{"compound": "tetragonal MnNi2Ga3(110)", "space_group": "P4/mmm", "system": "7.7 Å film", "method": "HSE06", "spin polarisation near the Fermi level [%]": -10.59, "largest spin moment on one atom [μB]": 4.255}
{"compound": "orthorhombic SnSi4C2Ge3(100)", "space_group": "Imm2", "system": "3.5 Å film", "method": "HSE06", "ionization energy [eV]": 5.40}
{"compound": "rhombohedral Mo2Ru5(11-20)", "space_group": "R-3m", "system": "6.7 Å film", "method": "PBEsol", "work function [eV]": 4.42}
{"compound": "monoclinic H2CuSe2O6", "space_group": "P21/c", "system": "lithium dopant on a copper site (Li(Cu)), 1 in 4", "method": "PBEsol", "remark": "not the ground state", "calculated widest gap near the Fermi level [eV]": 2.379, "calculated gap between filled and empty levels [eV]": 0.000}
{"compound": "monoclinic Y4SnTe4(010)", "space_group": "C2/m", "system": "6.4 Å film", "method": "HSE06", "remark": "doubtful: it includes the strain energy of another functional's geometry", "surface energy [J/m2]": 0.85}
{"compound": "orthorhombic CsBi2F7", "space_group": "Cmmm", "method": "SevenNet-0 (machine-learned potential)", "formation energy [eV/atom]": -2.53}
{"compound": "hexagonal Mg15Si", "space_group": "P-6m2", "system": "neutral interstitial nitrogen (N(i)), 48-atom cell", "method": "optB88-vdW", "density of states within about 0.4 eV of the Fermi level [states/eV per atom]": 0.397}
{"compound": "triclinic V3S5", "space_group": "P1", "system": "neutral sulfur vacancy (Vac(S)) (site 1 of 10), 32-atom cell", "method": "PBEsol+DMFT", "largest lasting moment of a d shell in the paramagnet [μB]": 2.421, "largest instantaneous moment of a d shell [μB]": 2.715}
{"compound": "Sr3AgIn", "space_group": "Cmcm", "system": "(001) surface, 5.6 Å film", "method": "r2SCAN", "remark": "doubtful", "density of states within about 0.2 eV of the Fermi level [states/eV per atom]": 0.909}
{"compound": "VIrRh2", "space_group": "P4/mmm", "system": "neutral C interstitial, 32-atom cell", "method": "SCAN", "density of states within about 0.4 eV of the Fermi level [states/eV per atom]": 0.622}
{"compound": "monoclinic Hf7PdN8", "space_group": "Cm", "system": "far pair", "method": "PBEsol", "remark": "doubtful: a label or description may not fit the structure that was computed", "density of states within about 0.4 eV of the Fermi level [states/eV per atom]": 0.235, "interaction energy of the pair (negative for attraction) [eV]": -0.481}
{"compound": "tetragonal MnFePt3Ni3", "space_group": "P-4m2", "system": "lithium dopant on a manganese site (Li(Mn)), 1 in 4", "method": "PBEsol", "substitution energy [eV]": -0.24}